Computed values

Within DD-RSH-CAM, the Se vacancy (V$_{Se}$) in ZnIn$_2$Se$_2$S$_2$ (P1) (Wyckoff site 1a, x = 0.92, y = 0.86, z = 0.27) is found to have a transition level above valence band (+2/0) of 1.02 eV and a transition level below conduction band (+2/0) of 1.60 eV. Within r²SCAN+rVV10 with HSE06 band edges, antisite Se on the S sublattice (Se$_{S}$) in ordered SiSe$_{1.5}$S$_{0.5}$ (Cm) (defect formation energy minimized over growth conditions) is found to have a formation energy with Fermi level in mid gap of -0.02 eV. Substitutional Li on the Mg site (Li$_{Mg}$) in SrMg$_2$Bi$_2$ (P$\bar{3}$m1) (defect formation energy minimized over growth conditions) was studied in r²SCAN+rVV10 with HSE06 band edges, where its formation energy with Fermi level in mid gap equals -0.05 eV. Within r²SCAN+rVV10 with HSE06 band edges, substitutional S on the O site (S$_{O}$) in C$_{17}$H$_{17}$O$_5$P (P2$_1$) (2a site at x = -0.01, y = 0.3, z = 0.86, in equilibrium with the competing phases the host would decompose into) is found to have a formation energy with Fermi level in mid gap of 0.01 eV. Within HSE06, H at an interstitial site (H$_{i}$) in Ba$_8$In$_8$O$_{19}$ (Cm) is found to have a transition level above valence band (+1/-1) of 1.98 eV and a transition level below conduction band (+1/-1) of 0.53 eV. Within r²SCAN+rVV10 with HSE06 band edges, the Sb vacancy (V$_{Sb}$) in hexagonal Ge$_2$Sb$_2$Te$_5$ (defect formation energy minimized over growth conditions) is found to have a formation energy with Fermi level in mid gap of -0.79 eV. Within r2SCAN, a (101)-oriented surface of Cs$_2$WO$_4$ (Pnma) (outermost layer O, subsurface O, from the bulk band edges) is found to have an ionization potential of 7.02 eV. A (111)-oriented surface of Na$_2$SO$_4$·8H$_2$O (P$\bar{1}$) (outermost layer half a layer of O$_2$H$_2$, subsurface NaH$_2$, from the bulk band edges) was studied in r²SCAN+rVV10, where its electron affinity equals 1.46 eV. Antisite Rb on the Tm sublattice (Rb$_{Tm}$) in RbTmO$_2$ (R$\bar{3}$m) was studied in r²SCAN with HSE06 band edges (remark: further charges may be stable; 4f levels left out), where its transition level above valence band (-1/-2) equals 1.74 eV and its transition level below conduction band (-1/-2) equals 3.42 eV. A (111)-oriented surface of double perovskite Ba$_2$LuSbO$_6$ (outermost layer half a layer of Lu, subsurface BaO$_3$) was studied in r2SCAN, where its surface energy equals 1.73 J/m². Within r2SCAN, a neutral O vacancy in Ge2SiO6 (C2/c) (site 8f at 0.25 0.05 0.71, O-rich) is found to have a defect formation energy of 3.20 eV. Within r²SCAN+U+rVV10, TiOI (Pmmn) is found to have a site moments (Ti) of 0.70 μB. Within r2SCAN, the neutral N vacancy (V$_{N}$) in Zr$_8$ON$_2$ (C2/m) (N-rich) is found to have a unrelaxed formation energy of 4.61 eV and a change of net moment of 0.0 μB. A (10$\bar{1}$)-oriented surface of pseudowollastonite-type SrSiO$_3$ (outermost layer O, subsurface Sr, from the bulk band edges) was studied in HSE06, where its ionization potential equals 8.00 eV. Within HSE06, a pair made of the Ge vacancy and substitutional Si on the Ge site (V$_{Ge}$–Si$_{Ge}$) in rutile GeO$_2$ (P4$_2$/mnm) (remark: Si_Ge–v_Ge can rearrange into a lower defect; v_Ge can rearrange into a lower defect) is found to have a binding energy (positive if they attract) (Si_Ge(0) + v_Ge(-2) → Si_Ge–v_Ge(-2)) of 0.19 eV and a binding energy (positive if they attract) (Si_Ge(0) + v_Ge(-3) → Si_Ge–v_Ge(-3)) of 0.31 eV. A (001)-oriented surface of Sr$_2$ZnAsN (P2$_1$/m) (outermost layer Sr, subsurface As) was studied in r2SCAN, where its empty surface states below conduction bottom equals 0.25 eV and its tensile surface stress averaged over directions equals 0.3 N/m.